{"formula": "Cr2MnB", "sg": "Pnma", "xc": "PBE", "largest local spin magnetic moment μ_spin [μ_B]": 1.310}
{"formula": "ScSe (scandium monoselenide)", "sg": "Fm-3m", "case": "in the unit cell of ScS", "xc": "PBEsol", "computed energy gap [eV]": 0.00}
{"formula": "AlMoCo4", "sg": "F-43m", "xc": "LDA", "electronic DOS in a window of about ±0.2 eV centered on the Fermi energy [states/eV per atom]": 1.394, "largest local spin magnetic moment μ_spin [μ_B]": 0.001}
{"formula": "MnZnSSe", "sg": "Cm", "xc": "PBE", "largest local spin magnetic moment μ_spin [μ_B]": 4.064}
{"formula": "β1-Cu3Al", "sg": "Fm-3m", "xc": "PBE", "V/N [Å³/atom]": 12.6}
{"formula": "TaMo", "sg": "Cmmm", "xc": "r²SCAN", "V/N [Å³/atom]": 16.7}
{"formula": "CdGaSe2Br", "sg": "P2/m", "xc": "PET-OMat-S (machine-learned potential)", "V/N [Å³/atom]": 28.2}
{"formula": "TiMoH", "sg": "Cm", "case": "ε_[001] = -2%, uniaxial", "xc": "PET-OMAD-S (machine-learned potential)", "V/N [Å³/atom]": 11.0}